DFT results

We ran DFT-r2SCAN on the (010) surface of CaZrCo4Si4 (space group C2/m) (5.7 Å film) and found that its DOS near E$_F$ (about ±0.2 eV) is 0.682 states/eV per atom.
We ran DFT-PBEsol on a (0001)-oriented hexagonal IrMn$_3$ surface (space group P6$_3$/mmc) (8.0 Å thick film) (remark: doubtful) and found that its DOS near E$_F$ (about ±0.2 eV) is 1.175 states/eV per atom.
When a slab model of the (100) surface of VO$_2$ (ca. 11 Å thick, outermost oxygen exchanged for selenium) is calculated with WC, the DOS near E$_F$ (about ±0.2 eV) is 0.468 states/eV per atom, the spin polarization around the Fermi energy is 80.35 % and the largest local magnetic moment (spin contribution) is 1.306 μ_B.
We ran DFT-PBEsol on rock salt NiO (remark: doubtful) and found that its DOS near E$_F$ (about ±0.2 eV) is 0.910 states/eV per atom and its ⟨v$_F$⟩ is 4.231 10⁵ m/s.
We ran DFT-PBEsol on a (001)-oriented orthorhombic PtSi surface (space group Pnma) (8.9 Å thick film) and found that its DOS near E$_F$ (about ±0.2 eV) is 0.384 states/eV per atom.
We ran DFT-r2SCAN on TiP-type HfAs and found that its DOS near E$_F$ (about ±0.2 eV) is 0.271 states/eV per atom.
When trigonal NbSeTe (space group P-3m1) is calculated with PBE+D3(BJ), the DOS near E$_F$ (about ±0.2 eV) is 0.994 states/eV per atom.
When rhombohedral ZrHfCN (space group R3m) is calculated with DFT-PBE, the DOS near E$_F$ (about ±0.2 eV) is 0.238 states/eV per atom and the ⟨v$_F$⟩ is 8.643 10⁵ m/s.
We ran optB88-vdW on an ultrathin sheet of monoclinic TaZr$_2$HfS$_8$ (space group P2) (1L) and found that its DOS near E$_F$ (about ±0.2 eV) is 0.347 states/eV per atom.
We ran DFT-PBE on a slab model of the (100) surface of IrO$_2$ (ca. 9 Å thick, outermost oxygen exchanged for selenium) and found that its DOS near E$_F$ (about ±0.2 eV) is 0.654 states/eV per atom.
When an ultrathin sheet of rhombohedral PtTe (space group R-3m) (3L) is calculated with rev-vdW-DF2, the DOS near E$_F$ (about ±0.2 eV) is 0.485 states/eV per atom.
When a (11-20)-oriented hexagonal WSiC$_2$ surface (space group P6$_3$mc) (4.7 Å thick film) is calculated with DFT-r2SCAN (remark: doubtful), the DOS near E$_F$ (about ±0.2 eV) is 0.290 states/eV per atom.
When a slab model of the (111) surface of Ir$_3$Sc (around 9 Å in thickness) is calculated with DFT-r2SCAN, the DOS near E$_F$ (about ±0.2 eV) is 0.933 states/eV per atom.
When a (100)-oriented tetragonal Ni$_2$HfSi$_2$ surface (space group I4/mmm) (3.7 Å thick film) is calculated with DFT-PBEsol, the DOS near E$_F$ (about ±0.2 eV) is 0.604 states/eV per atom.
We ran DFT-PBE on HfTiSi4 (space group Amm2) and found that its DOS near E$_F$ (about ±0.2 eV) is 0.239 states/eV per atom.
When a (11-20)-oriented trigonal PtSeTe surface (space group P3m1) (5.9 Å thick film) is calculated with DFT-r2SCAN, the DOS near E$_F$ (about ±0.2 eV) is 0.384 states/eV per atom.